Computed values

Measurements on InP (F-43m) find a defect level below the conduction band of 0.55 eV (for Au, donor, isolated substitutional, DLTS). Au on In's site in zinc-blende InP (F-43m) (net spin 3 μB at charge +1 and 2 μB at charge 0) was studied in HSE06 (remark: the spin is unsure), where its donor level (+/0) above Ev equals 0.05 eV and its donor level (+/0) below Ec equals 1.30 eV.
Within DD-r²SCAN, the point defect Re_Si in zinc-blende SiGe (alloy with ordered site occupancy, spin-only moment 1 μ_B at charge state 0, 0 μ_B at charge state -1) is found to have an acceptor level (0/-) above Ev of 0.43 eV and an acceptor level (0/-) below Ec of 0.67 eV.
an extra Rh atom in amorphous HfO2 (mean over cells' lowest sites) was studied in r²SCAN (remark: not checked against measurements; a learned potential made the glass), where its transition level (3+/+) above Ev equals 1.38 eV, its donor level (+/0) above Ev equals 2.83 eV and its acceptor level (0/-) above Ev equals 2.99 eV.
Within r²SCAN, the point defect Co_Ga in wurtzite GaN (P63mc) (μ_tot(q = 0) = 4 μB, μ_tot(q = -1) = 3 μB) (remark: this method missed its lab check) is found to have an acceptor level (0/-) above Ev of 1.26 eV and an acceptor level (0/-) below Ec of 1.10 eV.
In experiments on Si (Fd-3m), the defect level below the conduction band is 0.142 eV (for N, donor, ion implanted at 625 C, possibly interstitial N). The point defect N_i in c-Si (μ_tot(q = +1) = 0 μB, μ_tot(q = 0) = 1 μB) was studied in DD-r²SCAN, where its donor level (+/0) above Ev equals 0.42 eV and its donor level (+/0) below Ec equals 0.73 eV.
The point defect P_N in wurtzite AlN (most stable geometry for each charge state) was studied in DD-r²SCAN (remark: not checked against measurements), where its donor level (+/0) above Ev equals 1.44 eV, its ∂(ε(+1/0) − E_VBM)/∂P equals 7 meV/GPa and its pressure derivative of the (+1/0) level depth below the conduction-band minimum equals 37 meV/GPa.
Within rev-vdW-DF2, free-standing 2H-WSe2 monolayer with Cl replacing one Se atom and a neighbouring Se atom missing from the same plane (remark: such values missed their lab check) is found to have a donor level (+/0) above Ev of 0.60 eV, a donor level (+/0) below Ec of 1.00 eV, an absolute (+1/0) transition level (vacuum level = 0) of -4.72 eV, an acceptor level (0/-) above Ev of 1.42 eV, an acceptor level (0/-) below Ec of 0.18 eV and an absolute (0/-1) transition level (vacuum level = 0) of -3.90 eV.
Within HSE06, the N_Ge–V_Ge complex in Ge-I (μ_tot(q = 0) = 1 μB, μ_tot(q = -1) = 0 μB) (remark: the spin is unsure; depends on the cell's size) is found to have an acceptor level (0/-) above Ev of 0.16 eV and an acceptor level (0/-) below Ec of 0.63 eV.
Within HSE06 + a hydrogenic model with r²SCAN's band mass, Ta on In's site in bixbyite In2O3 (Ia-3) (on the 24d site with 6 O neighbours at a mean 2.19 Å) (remark: spin-orbit coupling matters here, and is left out; less sure for a partly filled d or f shell; the host's gap may be too narrow) is found to have a double donor level (2+/+) above Ev of 2.51 eV, a double donor level (2+/+) below Ec of 0.10 eV, a donor level (+/0) above Ev of 2.58 eV and a donor level (+/0) below Ec of 0.03 eV.
Se on C's site in 3C-SiC (F-43m) was studied in HSE06 (remark: a less sure level; may be too deep), where its double donor level (2+/+) above Ev equals 1.91 eV, its double donor level (2+/+) below Ec equals 0.32 eV, its donor level (+/0) above Ev equals 2.19 eV and its donor level (+/0) below Ec equals 0.04 eV.
Within HSE06 on r²SCAN geometries, interstitial Ru in amorphous HfSiO4 (averaged over the lowest-energy site in each cell) (remark: not checked against measurements; a learned potential made the glass) is found to have a transition level (4+/3+) above Ev of 0.89 eV, a triple donor level (3+/2+) above Ev of 2.04 eV, a double donor level (2+/+) above Ev of 3.31 eV, a donor level (+/0) above Ev of 3.75 eV and an acceptor level (0/-) above Ev of 4.22 eV.
Within G0W0 from r²SCAN + r²SCAN relaxation energies, the point defect Se_N in alpha-Si3N4 (6c site, 3-fold coordinated by silicon, average site–Si distance 1.73 Å) (remark: an unsure finite-size correction; a charge may not be stable; the host's gap may be too narrow; not converged with the cell's size; not checked against measurements) is found to have a triple acceptor level (2-/3-) above Ev of 5.31 eV.